Compound  Space group  Functional  Result
TiMn2Co5  I4/mmm  r²SCAN  Ti atomic magnetic moment μ(Ti) -0.63 Bohr magnetons; Mn atomic magnetic moment μ(Mn) 3.39 Bohr magnetons
RbSrCrCl6  P-31c  r²SCAN+U+rVV10  principal EFG component V_zz at the Rb site -0.67 ×10²¹ V/m²; η_Q(Rb) 0.00; size of the Rb NMR quadrupolar coupling C_Q 2.15 MHz; highest ν_NQR(Rb) 1.08 MHz; principal EFG component V_zz at the Sr site 4.62 ×10²¹ V/m²; η_Q(Sr) 0.00
La3SbPN  P21/m  r²SCAN+rVV10  V/N 30 Å3/atom
LaNiO3  I4/mcm  r²SCAN+U  imaginary part of the dielectric constant due to interband transitions at 3 eV 2.6; imaginary part of the dielectric constant due to interband transitions at 5 eV 1.1
ScNiRhAu  Pmmm  r²SCAN  imaginary part of the dielectric constant due to interband transitions at 3 eV 21; imaginary part of the dielectric constant due to interband transitions at 5 eV 6.6
Ba2NiRuO6  Fm-3m  r²SCAN  average on-site plus induced spin moment μ_s per Ni 1.98 Bohr magnetons; average on-site plus induced spin moment μ_s per Ru 2 Bohr magnetons
Rb3SrCe2O6  C2/m  HSE  computed direct gap E_g^dir 0.58 eV
K2NiF5  P4/mmm  r²SCAN+U shifted to the HSE06 gap  direct absorption edge (α = 1 μm⁻¹) 4.41 eV; computed absorption threshold measured from the band-gap energy 0.74 eV; direct absorption edge (α = 10 μm⁻¹) 5.12 eV; α_direct at λ = 589 nm 0.00 per μm; ideal solar cell efficiency for a 0.5 μm thick absorber with direct absorption only 0.0 %
CsHSeO3  P-1  r²SCAN  size of the H NMR quadrupolar coupling C_Q 0.198 MHz; highest ν_NQR(H) 0.155 MHz; principal EFG component V_zz at the Se site -38.2 ×10²¹ V/m²; η_Q(Se) 0.49
Ag4InGa  Cmcm  r²SCAN  principal EFG component V_zz at the In site -5.21 ×10²¹ V/m²; η_Q(In) 0.90; size of the In NMR quadrupolar coupling C_Q 97.3 MHz; highest ν_NQR(In) 15.1 MHz; principal EFG component V_zz at the Ga site 2.16 ×10²¹ V/m²; η_Q(Ga) 0.38
La3Ag4Sn2Ge2  Immm  r²SCAN  germanium 4p occupation number per atom 3.0; occupied Ge 4p band center relative to the Fermi level -2.27 eV
CaLaNi2  Amm2  r²SCAN  intensity reflection coefficient at 450 nm 52 %; intensity reflection coefficient at 550 nm 53 %; intensity reflection coefficient at 633 nm 53 %; intensity reflection coefficient at 650 nm 53 %